Simulation summary

RbSbSe2 in P-1, #2
functional: r2SCAN + spin-orbit coupling
Eg (r2SCAN+SOC): 1.71 eV

Y3Mg3CuGa2 in P-62m
functional: r2SCAN
number of electrons in occupied 4d states per Y atom: 2.2
EF-referenced center of mass of the occupied Y 4d partial DOS: -1.46 eV
number of electrons in occupied 3d states per Cu atom: 9.8
EF-referenced center of mass of the occupied Cu 3d partial DOS: -3.01 eV
number of electrons in occupied 4s states per Ga atom: 1.3
EF-referenced center of mass of the occupied Ga 4s partial DOS: -6.12 eV

RbYTe2O8 in C2/c
functional: r2SCAN
effective mass of electrons: 0.54 m_0

Sc2Pt4GaGe in Amm2, #38
functional: r2SCAN
imaginary part of the interband dielectric function at 3 eV: 14
imaginary part of the interband dielectric function at 5 eV: 10

Ba7Cr(BO3)6 in P-1, #2
functional: r2SCAN+U
electron DOS effective mass: 12 m_0
conduction-band effective DOS at 300 K: 1e+21 cm^-3
energy separation to the next conduction band of the same spin: 2.43 eV
energy of the opposite-spin conduction band minimum above the CBM: 1.91 eV
hole effective mass mh*: 14 m_0
density of states effective mass of holes: 10 m_0

RaAg6Cl8 in R-3, #148
functional: r2SCAN+rVV10
number of electrons in occupied 4d states per Ag atom: 9.9
occupied Ag 4d band center relative to the valence band maximum: -2.01 eV
number of electrons in occupied 3p states per Cl atom: 5.6
occupied Cl 3p band center relative to the valence band maximum: -2.80 eV

IrPd12Pt3 in P4/mmm, #123, 193Ir Mössbauer spectroscopy
functional: r2SCAN
Ir isomer shift relative to Ir metal: 0.02 mm/s

ScTiNiIr in F-43m, #216
functional: r2SCAN
3d-projected local density of states at the Fermi level per eV per scandium atom: 0.31
3d-projected local density of states at the Fermi level per eV per titanium atom: 0.87
3d-projected local density of states at the Fermi level per eV per nickel atom: 0.61
5d-projected local density of states at the Fermi level per eV per iridium atom: 0.22

YSc2Al in Immm, #71
functional: r2SCAN
elastic tensor component C11: 99.3 GPa
elastic tensor component C12: 51.5 GPa
elastic tensor component C13: 36.4 GPa
elastic tensor component C22: 116 GPa
elastic tensor component C23: 15.1 GPa
elastic tensor component C33: 125 GPa

Cu5Zn4Ga in P4/mmm, #123
functional: r2SCAN
dNN(Cu–Zn): 2.52 Å
dNN(Cu–Ga): 2.56 Å

Hf4NiSi in I422, #97
functional: r2SCAN
principal EFG component Vzz at the Hf site: 14.6 ×10²¹ V/m²
(Vxx − Vyy)/Vzz at the Hf site: 0.51
Hf NQCC (absolute value): 1190 MHz
Hf NQR frequency ν_NQR (highest line): 248 MHz
principal EFG component Vzz at the Ni site: -3.64 ×10²¹ V/m²
(Vxx − Vyy)/Vzz at the Ni site: 0.00

Ti3Ni2Ru in P4/mmm, #123
functional: r2SCAN
3d-projected local density of states at the Fermi level per eV per titanium atom: 0.95
3d-projected local density of states at the Fermi level per eV per nickel atom: 0.65
4d-projected local density of states at the Fermi level per eV per ruthenium atom: 0.21

Rh2PtZn in I-4m2
functional: r2SCAN
hyperbolic window width: 0.00 eV
mean interband ε″ (800–2500 nm): 67

Ag(VO)2(PO4)2 in P2_1/c, #14
functional: r2SCAN+U
number of electrons in occupied 4d states per Ag atom: 9.9
occupied Ag 4d band center relative to the valence band maximum: -1.66 eV
number of electrons in occupied 3d states per V atom: 2.9
occupied V 3d band center relative to the valence band maximum: -4.28 eV
number of electrons in occupied 3p states per P atom: 1.0
occupied P 3p band center relative to the valence band maximum: -6.68 eV

RuZn7 in Fm-3m, #225
functional: r2SCAN
imaginary part of the interband dielectric function at 0.5 eV: 28
imaginary part of the interband dielectric function at 0.75 eV: 26
imaginary part of the interband dielectric function at 1 eV: 29
imaginary part of the interband dielectric function at 1.25 eV: 32
imaginary part of the interband dielectric function at 1.5 eV: 24
imaginary part of the interband dielectric function at 2 eV: 31

Ca9Sb3N2 in P-3m1, #164
functional: r2SCAN+rVV10
g(EF): 0.20 per eV per atom